Simulation summary

bare Rh(111), ordered monolayer of the phosphonic acid C11H26NO3P (R-PO(OH)2 → RPO3H* + ½ H2, R = 11-aminoundecyl), 4.02 molecules per nm², 1 per cell
functional: optB88-vdW on rev-vdW-DF2 geometries
remark: this kind of calculation missed its lab check; such changes were mostly too negative; noisy by about 0.05 eV
work function shift ΔΦ on coating: -2.03 eV

unmodified aluminum (111), ordered monolayer of the thiol C7H8S (R-SH → RS* + ½ H2, R = benzyl), 1-molecule cell, 3.63 molecules/nm²
functional: BEEF-vdW on rev-vdW-DF2 geometries
remark: this kind of calculation missed its lab check; such changes were mostly too negative; a thicker slab binds a little more weakly
work function shift ΔΦ on coating: -0.63 eV

unmodified tantalum (110), ordered monolayer of the amine C10H6F17N (R-NH2 → RNH2*, R = 1H,1H,2H,2H-perfluorodecyl), 1-molecule cell, 2.61 molecules/nm²
functional: BEEF-vdW on rev-vdW-DF2 geometries
remark: this kind of calculation missed its lab check; such changes were mostly too negative
work function shift ΔΦ on coating: -1.35 eV

bare Ir(111), ordered monolayer of the phosphonic acid C6H6F9O3P (R-PO(OH)2 → RPO3H* + ½ H2, R = 1H,1H,2H,2H-perfluorohexyl), 2.24 molecules per nm², 1 per cell
functional: rev-vdW-DF2
remark: this kind of calculation missed its lab check; such changes were mostly too negative
work function shift ΔΦ on coating: -0.90 eV

clean Ta-terminated θ-TaN(0001), ordered monolayer of the amine C4H11N (R-NH2 → RNH2*, R = butyl), 2-molecule cell, 5.38 molecules/nm²
functional: r²SCAN+rVV10 on rev-vdW-DF2 geometries
remark: this kind of calculation missed its lab check; such changes were mostly too negative
work function shift ΔΦ on coating: -3.35 eV

pristine m-ZrO₂(1̄11), ordered monolayer of the sulfonic acid C10H5F17O3S (R-SO3H → RSO3* + H*, R = 1H,1H,2H,2H-perfluorodecyl, H* on a surface anion), 1-molecule cell, 2.25 molecules/nm²
functional: optB88-vdW on rev-vdW-DF2 geometries
remark: this kind of calculation missed its lab check; such changes were mostly too negative
surface-dipole contribution to the work function change on coating (vacuum-level step, no band bending): -0.08 eV

bare Ag(111), ordered monolayer of the phosphonic acid C4H11O3P (R-PO(OH)2 → RPO3* + H2, R = butyl), 3.47 molecules per nm², 1 per cell
functional: optB88-vdW on rev-vdW-DF2 geometries
remark: this kind of calculation missed its lab check; such changes were mostly too negative; noisy by about 0.05 eV
work function shift ΔΦ on coating: 0.09 eV

bare tetragonal SrTiO3(001), TiO2-ended, ordered monolayer of the carboxylic acid C11H5F17O2 (R-COOH → RCOO* + H*, R = 1H,1H,2H,2H-perfluorodecyl, H* on a surface anion), 1.65 molecules per nm², 1 per cell
functional: rev-vdW-DF2
remark: this kind of calculation missed its lab check; such changes were mostly too negative
surface-dipole contribution to the work function change on coating (vacuum-level step, no band bending): -0.67 eV

(111) face of Ge with one Ge–H bond per top-layer atom, ordered monolayer of the alkene C14H28 (Ge-H* + R-CH=CH2 → Ge-CH2CH2R*, R = dodecyl), 2-molecule cell, 4.81 molecules/nm²
functional: BEEF-vdW on rev-vdW-DF2 geometries
remark: this kind of calculation missed its lab check; such changes were mostly too negative
surface-dipole contribution to the work function change on coating (vacuum-level step, no band bending): -0.90 eV

unmodified copper (100), ordered monolayer of the carboxylic acid C13H23F3O2 (R-COOH → RCOO* + ½ H2, R = 12,12,12-trifluorododecyl), 2-molecule cell, 4.51 molecules/nm²
functional: rev-vdW-DF2
remark: this kind of calculation missed its lab check; such changes were mostly too negative
work function shift ΔΦ on coating: 0.57 eV

uncoated wurtzite-phase ZnO (101̄0), ordered monolayer of the phosphonic acid C12H27O3P (R-PO(OH)2 → RPO3H* + H*, R = dodecyl, H* on a surface anion), 1-molecule cell, 2.98 molecules/nm²
functional: r²SCAN+rVV10 on rev-vdW-DF2 geometries
remark: this kind of calculation missed its lab check; such changes were mostly too negative
surface-dipole contribution to the work function change on coating (vacuum-level step, no band bending): -0.53 eV

unmodified titanium (0001), ordered monolayer of the amine C10H6F17N (R-NH2 → RNH2*, R = 1H,1H,2H,2H-perfluorodecyl), 1-molecule cell, 2.69 molecules/nm²
functional: r²SCAN+rVV10 on rev-vdW-DF2 geometries
remark: this kind of calculation missed its lab check; r2SCAN+rVV10's magnetism here may be an artefact; such changes were mostly too negative; without spin, though the layer may be magnetic
work function shift ΔΦ on coating: -1.25 eV